diamond(111), with one H on each top C atom, O atom (in ClMoO2; bonded to Mo; one of 2 alike) of the adsorbed product of the step C-H* + MoO2Cl2 → C-MoO2Cl* + HCl, surface concentration Γ = 1.14 nm⁻² / r2SCAN ΔSCF on r2SCAN+rVV10 geometries (remark: not checked against measurements; the product may have lower forms; less sure, as electrons probably drifted into a level that the hole pulls down) / O 1s binding energy minus that of O bonded to Mo in gaseous MoO<sub>2</sub>Cl<sub>2</sub> -3.44 eV / final-state effect on the O 1s core-electron binding energy shift from O bonded to Mo in gaseous MoO<sub>2</sub>Cl<sub>2</sub> -2.12 eV
reaction IrO(Cp)* → IrO* + (Cp)* on Ir(100) / harmonic transition-state theory on rev-vdW-DF2 (remark: this method missed its lab check on barriers; an adsorbate's ring lies on the surface, and has nearly left its metal) / log10(k<sub>1</sub>/s⁻¹), forward step, T = 200 °C 10.3 / log10(k<sub>1</sub>/s⁻¹), forward step, T = 300 °C 10.8 / log10(k<sub>1</sub>/s⁻¹), forward step, T = 400 °C 11.1
amorphous InGaZnO4 of low density (5.24 g/cm³), O atom (bonded to 1 Ga and 2 Zn; 3.42 Å from the defect) at interstitial H (charge -1; as a hydroxyl; nearest metals Zn at 2.6 Å, In at 2.7 Å, Ga at 3.4 Å, Ga at 3.5 Å and Zn at 3.6 Å) / DFT (r2SCAN) (remark: such values missed their lab check; a learned potential made the glass; metals trap two of the electrons, and in HSE06 such forms are almost never as stable as charge +1; includes a lasting rearrangement of the glass) / NQCC C_Q for ¹⁷O 5.12 MHz / electric field gradient asymmetry parameter 0.20
hexagonal La2O3 [P-3m1], Sr on La's site next to Y on La's site, charge 0, spin 1/2, about C1 symmetry / r2SCAN on HSE06 geometries (remark: a lower, rearranged state exists) / net unpaired spin on all lanthanum atoms combined 0.00 electrons / net unpaired spin on all oxygen atoms combined 1.02 electrons / net unpaired spin on all strontium atoms combined -0.01 electrons / net unpaired spin on all yttrium atoms combined -0.01 electrons
oxygen vacancy (V_O) in the vicinity of the HfSiO<sub>4</sub>/Si(001) interface, 4.0 Å into the amorphous HfSiO<sub>4</sub> film, measured from interface 1 (top (001) surface of Si in contact with HfSiO<sub>4</sub>), mixed-coordination site (2 Hf, 1 Si) / HISS (remark: one site in one model; includes a wider rearrangement of the stack; a nearby site is lower; a lower state of another sort isn't counted; the defect moves or rebonds away from this site; not converged with the cell's size; a lower structure may be missing; the same calculation in HSE06 missed its lab check) / spacing of the (q/q−1) and (q+1/q) charge transition levels, U_eff = ε(q/q−1) − ε(q+1/q), at q = +1 0.33 eV
Σ5 (310)[001] symmetric tilt grain boundary in fcc Cu, loaded normal to the GB at 0 K, lateral dimensions fixed, 40-site bicrystal, minimum width 3.6 Å, GB spacing 12 Å, 450 eV cutoff, strain relative to the clean bicrystal length, tension positive / DFT (r2SCAN) (remark: not fully relaxed) / normal traction at 21% strain 11.5 GPa / normal traction at 24% strain 10.8 GPa
an α-In2Se3-type monolayer of AlGaTe3 (Te-Al-Te-Ga-Te from the bottom), the polar form is the one with its fourfold metal below, in a form that is polar, but stacked as AbBaC, on its own relaxed lattice / DFT (r2SCAN) (remark: not checked against measurements; the gap closes away from the polar form, so it's sensitive to the k-mesh; the polar form is unstable) / total energy minus that of the polar structure -2.75 meV per 5-atom cell
CH<sub>4</sub> adsorbed on bare rutile-phase GeO<sub>2</sub>(110), non-dissociative adsorption, θ = 0.93 nm⁻² / r2SCAN+rVV10 / q<sub>ads</sub> (Bader, net) 0.02 e / adsorption-induced change in vacuum level, ΔE<sub>vac</sub> -0.21 eV
adsorbate-free (100) surface of Si<sub>0.5</sub>Ge<sub>0.5</sub> with p(2×2)-ordered tilted dimers, C atom (bonded to 3 H and Si; one of 2 alike) of intact adsorbed SiMe2(NMe2)2, surface concentration Γ = 0.82 nm⁻² / HSE06 ΔSCF on r2SCAN+rVV10 geometries (remark: its lab check passed, but had no case like this; one random arrangement of the alloy; at best metastable, as a reacted form is lower) / C 1s core-level binding energy (CLBE, from the surface's pre-adsorption vacuum level, aligned to one measured peak) 289.47 eV
an extra Li atom in amorphous Ti38B25N37, relaxed from the largest voids, mean over sites / DFT (r2SCAN) (remark: not checked against measurements; a learned potential made the glass) / E<sub>sol</sub> (ref. bulk Li) -0.83 eV
Ba-doped polar orthorhombic Hf<sub>0.5</sub>Zr<sub>0.5</sub>O<sub>2</sub> (Pca2₁) with Ba on 3.12% of cation sites and charge-compensating vacancies on 1.56% of O sites, (001) thin film, in-plane biaxial strain -1%, one Zr<sub>16</sub>Hf<sub>15</sub>BaO<sub>63</sub> quasirandom supercell, homogeneous ferroelectric switching along the Pbcm path in which O²⁻ penetrates the cation planes / HSE06 on r2SCAN+rVV10 geometries / calculated energy band gap (at the transition state) 5.17 eV
beta-Si<sub>3</sub>N<sub>4</sub>, Ge<sub>Si</sub>-P<sub>Si</sub>, charge 0, spin 1/2, about C1 symmetry, nucleus: Ge with 4 N at 1.86 to 2.02 Å, part of the defect and with the most spin / PBEsol on HSE06 geometries (remark: this charge is never the stable one) / germanium-73 quadrupole coupling constant (QCC) 22.8 MHz / ∫(ρ↑ − ρ↓) dV over the atom's Voronoi cell 0.334 electrons